Calculated properties

When thermal ALD of Al3Sc on Al/Sc-terminated Al3Sc(111) from Sc(N(CH3)2)3, then Al(N(CH3)2)3, then H2 (doses: 10 Pa for 2 s then 100 Pa for 10 s then 100 Pa for 10 s, with 5 s purges) is calculated with a mean-field microkinetic model on r²SCAN+rVV10//rev-vdW-DF2 (worse than guessing on published processes) (remark: this model missed its lab check; growth from the precursor alone may be false; the model has no sink for the precursor's carbon, so any that stays limits growth; saturation is unsure, as dense layers rebuild the surface; no growth of Al3Sc, with solid AlN favoured; that may be false, as this functional puts deposition too far uphill), the net Al gain per ALD cycle at a substrate temperature of 100 °C is 0.00 atoms/nm² and the net Sc gain per ALD cycle at a substrate temperature of 100 °C is 0.00 atoms/nm².
We ran a mean-field microkinetic model on RPBE//rev-vdW-DF2 (worse than guessing on published processes) on thermal ALD of RuAl on Al-terminated RuAl(100) from Ru(chd)(CO)3, then AlCl3, then H2 (doses: 10 Pa for 2 s then 100 Pa for 10 s then 100 Pa for 10 s, with 5 s purges, chd: 1,3-cyclohexadiene) (remark: this model missed its lab check; growth from the precursor alone may be false; the model has no sink for the precursor's carbon, so any that stays limits growth; no growth of RuAl; that may be false, as this functional puts deposition too far uphill; not yet steady) and found that its net Al gain per ALD cycle at a substrate temperature of 400 °C is -0.045 atoms/nm² and its net Ru gain per ALD cycle at a substrate temperature of 400 °C is 0.00 atoms/nm².
We ran a mean-field microkinetic model on optB88-vdW//rev-vdW-DF2 (worse than guessing on published processes) on thermal ALD of NiAl on Al/Ni-terminated NiAl(110) from Ni(tmeda)Cl2, then Al(CH3)2Cl, then H2 (doses: 10 Pa for 2 s then 100 Pa for 10 s then 100 Pa for 10 s, with 5 s purges, tmeda: tetramethylethylenediamine) (remark: this model missed its lab check; the model has no sink for the precursor's carbon, so any that stays limits growth; no growth of NiAl, with solid AlN favoured; that may be false, as this functional puts deposition too far uphill; not yet steady; a gap in growth may be false, as a full layer can jam in the model) and found that its net Al gain per ALD cycle at a substrate temperature of 300 °C is 0.12 atoms/nm² and its net Ni gain per ALD cycle at a substrate temperature of 300 °C is 0.082 atoms/nm².
When thermal ALD of Al3Ta on Al-terminated Al3Ta(110) from Ta((CH3)3CN)(N(CH3)2)3, then Al(CH3)3 (doses: 10 Pa for 2 s then 100 Pa for 10 s, with 5 s purges) is calculated with a mean-field microkinetic model on optB88-vdW//rev-vdW-DF2 (worse than guessing on published processes) (remark: this model missed its lab check; growth from the precursor alone may be false; the model has no sink for the precursor's carbon, so any that stays limits growth; no growth of Al3Ta, with solid TaC favoured; that may be false, as this functional puts deposition too far uphill), the net Al gain per ALD cycle at a substrate temperature of 100 °C is 0.00 atoms/nm², the net Ta gain per ALD cycle at a substrate temperature of 100 °C is 0.00 atoms/nm², the net Al gain per ALD cycle at a substrate temperature of 200 °C is 0.00 atoms/nm² and the net Ta gain per ALD cycle at a substrate temperature of 200 °C is 0.00 atoms/nm².
We ran a mean-field microkinetic model on optB88-vdW//rev-vdW-DF2 (worse than guessing on published processes) on the TiAl thermal ALD recipe (first pulse: TiI4, second pulse: Al(CH3)3, substrate: Al-terminated γ-TiAl(110)) (doses: 10 Pa for 2 s then 100 Pa for 10 s, with 5 s purges) (remark: this model missed its lab check; saturation is unsure, as dense layers rebuild the surface; no growth of TiAl, with solid C favoured; that may be false, as this functional puts deposition too far uphill; not yet steady) and found that its net Al gain per ALD cycle at a substrate temperature of 400 °C is 0.072 atoms/nm² and its net Ti gain per ALD cycle at a substrate temperature of 400 °C is 0.00 atoms/nm².
When thermal ALD of Al3Ti on Al-terminated Al3Ti(110) from Ti(CH3)2Cp2, then Al(CH3CH(CH2)CH3)3 (doses: 10 Pa for 2 s then 100 Pa for 10 s, with 5 s purges) is calculated with a mean-field microkinetic model on rev-vdW-DF2 (worse than guessing on published processes) (remark: this model missed its lab check; the model has no sink for the precursor's carbon, so any that stays limits growth; no growth of Al3Ti, with solid C favoured; that may be false, as this functional puts deposition too far uphill; the co-reactant alone keeps depositing its own metal), the net Al gain per ALD cycle at a substrate temperature of 100 °C is 0.00 atoms/nm² and the net Ti gain per ALD cycle at a substrate temperature of 100 °C is 0.00 atoms/nm².
When thermal ALD of CoAl on Al/Co-terminated CoAl(110) from Co(iPr-amd)2, then AlCl3, then H2 (doses: 10 Pa for 2 s then 100 Pa for 10 s then 100 Pa for 10 s, with 5 s purges, iPr-amd: N,N'-diisopropylacetamidinate) is calculated with a mean-field microkinetic model on rev-vdW-DF2 (worse than guessing on published processes) (remark: this model missed its lab check; the precursor already loosens a ligand as it lands; the model has no sink for the precursor's carbon, so any that stays limits growth; no growth of CoAl, with solid AlN favoured; that may be false, as this functional puts deposition too far uphill; not yet steady), the net Al gain per ALD cycle at a substrate temperature of 100 °C is 0.00 atoms/nm², the net Co gain per ALD cycle at a substrate temperature of 100 °C is 0.0071 atoms/nm², the net Al gain per ALD cycle at a substrate temperature of 200 °C is 0.00 atoms/nm², the net Co gain per ALD cycle at a substrate temperature of 200 °C is 0.018 atoms/nm², the net Al gain per ALD cycle at a substrate temperature of 300 °C is -0.017 atoms/nm² and the net Co gain per ALD cycle at a substrate temperature of 300 °C is 0.089 atoms/nm².
When thermal ALD of IrAl on Al/Ir-terminated IrAl(110) from Ir(EtCp)(cod), then AlI3, then H2 (doses: 10 Pa for 2 s then 100 Pa for 10 s then 100 Pa for 10 s, with 5 s purges, cod: 1,5-cyclooctadiene) is calculated with a mean-field microkinetic model on rev-vdW-DF2 (worse than guessing on published processes) (remark: this model missed its lab check; the model has no sink for the precursor's carbon, so any that stays limits growth; no growth of IrAl, with solid C favoured; that may be false, as this functional puts deposition too far uphill; not yet steady), the net Al gain per ALD cycle at a substrate temperature of 300 °C is 0.0092 atoms/nm² and the net Ir gain per ALD cycle at a substrate temperature of 300 °C is 0.0092 atoms/nm².
When thermal atomic layer deposition of RhAl on the Al/Rh-terminated RhAl(110) surface with [RhCl(PF3)2]2 followed by AlI3 and then H2 (doses: 10 Pa for 2 s then 100 Pa for 10 s then 100 Pa for 10 s, with 5 s purges) is calculated with a mean-field microkinetic model on r²SCAN+rVV10//rev-vdW-DF2 (worse than guessing on published processes) (remark: this model missed its lab check; growth from the precursor alone may be false; self-limited growth, off the film's composition), the net Al gain per ALD cycle at a substrate temperature of 100 °C is 0.00 atoms/nm², the net Rh gain per ALD cycle at a substrate temperature of 100 °C is 2.0 atoms/nm², the net Al gain per ALD cycle at a substrate temperature of 200 °C is 2.4 atoms/nm² and the net Rh gain per ALD cycle at a substrate temperature of 200 °C is 4.5 atoms/nm².
When thermal ALD of CuAl2 on Al-terminated θ-CuAl2(001) from [CuI]3, then Al(CH3)2Cl, then H2 (doses: 10 Pa for 2 s then 100 Pa for 10 s then 100 Pa for 10 s, with 5 s purges) is calculated with a mean-field microkinetic model on RPBE//rev-vdW-DF2 (worse than guessing on published processes) (remark: this model missed its lab check; growth from the precursor alone may be false; saturation is unsure, as dense layers rebuild the surface; unlimited, CVD-like growth from an endless supply of gas, off the film's composition, with solid C favoured; the amount may depend on the film's assumed reach; the co-reactant alone keeps depositing its own metal), the net Al gain per ALD cycle at a substrate temperature of 400 °C is 150 atoms/nm² and the net Cu gain per ALD cycle at a substrate temperature of 400 °C is 26 atoms/nm².